DFT results

- PbZnSSe (space group P3m1), uniaxially strained by -3% along [0001]: rev-vdW-DF2 lattice constant a 3.932 Å, lattice constant c 7.101 Å, density 6.699 g/cm³, mean distance to the nearest neighbour 2.639 Å, shortest distance from Se to its first shell of neighbours 2.867 Å, longest distance from Se to its first shell of neighbours 3.028 Å
- CdZnSeTe (space group P3m1): PBE lattice constant a 4.352 Å, lattice constant c 14.39 Å, density 5.410 g/cm³, mean distance to the nearest neighbour 2.615 Å
- Ti2BiAlO6 (space group P4/mmm), at 2.5 GPa: r2SCAN lattice constant a 3.890 Å, lattice constant c 7.771 Å, density 6.040 g/cm³, mean distance to the nearest neighbour 2.092 Å, shortest distance from Ti to its first shell of neighbours 1.914 Å, longest distance from Ti to its first shell of neighbours 1.971 Å
- Cs₄ClBr₃ (space group Cmmm), biaxial ε∥ = -0.5%, (001) plane: PBE lattice constant a 8.643 Å, lattice constant b 17.28 Å, lattice constant c 4.349 Å, density 4.125 g/cm³, mean distance to the nearest neighbour 3.722 Å, shortest distance from Cl to its first shell of neighbours 3.703 Å
- HfPtSe4 (space group P2/m), +1% biaxial strain in the (100) plane: r²SCAN+D3(BJ) lattice constant a 6.012 Å, lattice constant b 3.779 Å, lattice constant c 6.256 Å, density 8.058 g/cm³, mean distance to the nearest neighbour 2.570 Å, shortest distance from Hf to its first shell of neighbours 2.662 Å
- Ni2Cu5 (space group R-3m), +1.2% biaxial strain in the (0001) plane: LDA lattice constant a 2.493 Å, lattice constant c 42.09 Å, density 9.564 g/cm³, mean distance to the nearest neighbour 2.456 Å, shortest distance from Cu to its first shell of neighbours 2.449 Å, longest distance from Cu to its first shell of neighbours 2.494 Å
- LiBSe2 (space group Cm), at 5 GPa: PBEsol lattice constant a 7.146 Å, lattice constant b 3.258 Å, lattice constant c 6.016 Å, density 4.370 g/cm³, mean distance to the nearest neighbour 2.049 Å
- bcc Fe (space group Im3̄m): PBEsol lattice constant a 2.789 Å, density 8.553 g/cm³, mean distance to the nearest neighbour 2.415 Å [experimental value: a = 2.866 Å (bcc), density 7.874 g/cm³ (at STP)]
- In₂GaAlN₄ (space group Cm), biaxial ε∥ = +0.8%, (001) plane: PBEsol lattice constant a 12.43 Å, lattice constant b 3.353 Å, lattice constant c 11.57 Å, density 6.023 g/cm³, mean distance to the nearest neighbour 1.981 Å, shortest distance from N to its first shell of neighbours 1.878 Å
- ScIn₂Al₃N₆ (space group P31m): PBEsol lattice constant a 5.685 Å, lattice constant c 5.435 Å, density 4.798 g/cm³, mean distance to the nearest neighbour 1.948 Å
- InGaAl₂N₄ (space group P4̄2m): PBE lattice constant a 4.598 Å, lattice constant c 4.593 Å, density 5.036 g/cm³, mean distance to the nearest neighbour 1.960 Å
- CoCu₃Al₃ (space group Imm2), biaxial ε∥ = +1.5%, (100) plane: PBEsol lattice constant a 2.738 Å, lattice constant b 3.472 Å, lattice constant c 18.48 Å, density 6.249 g/cm³, mean distance to the nearest neighbour 2.493 Å, shortest distance from Co to its first shell of neighbours 2.418 Å
- CsLuTi₂O₆ (space group Amm2): r2SCAN lattice constant a 7.673 Å, lattice constant b 5.692 Å, lattice constant c 5.842 Å, density 6.503 g/cm³, mean distance to the nearest neighbour 2.003 Å, shortest distance from Cs to its first shell of neighbours 2.846 Å
- GeSi₂N₄ (space group P2₁/m): LDA lattice constant a 7.701 Å, lattice constant b 2.950 Å, lattice constant c 7.732 Å, density 4.021 g/cm³, mean distance to the nearest neighbour 1.740 Å, β of the conventional cell 119.6 °
- Ga₂TeSe (space group R3m), biaxial ε∥ = -0.75%, (0001) plane: PBE+D3(BJ) lattice constant a 3.909 Å, lattice constant c 24.41 Å, density 5.339 g/cm³, mean distance to the nearest neighbour 2.508 Å, shortest distance from Se to its first shell of neighbours 2.521 Å, longest distance from Se to its first shell of neighbours 2.521 Å
- WMoO6 (space group I4/mmm), at 7.5 GPa: PBEsol lattice constant a 5.317 Å, lattice constant c 15.05 Å, density 5.865 g/cm³, mean distance to the nearest neighbour 1.866 Å, shortest distance from O to its first shell of neighbours 1.859 Å, longest distance from O to its first shell of neighbours 1.907 Å